Calculated properties

| crystal | space group | functional | volume [Å³ per atom] |
|---|---|---|---|
| rhombohedral Au₄SiP | R3̄m | PET-OMat-S (machine-learned potential) | 18.7 |
| trigonal BaCa | P3̄m1 | HSE03+SOC | 54.5 |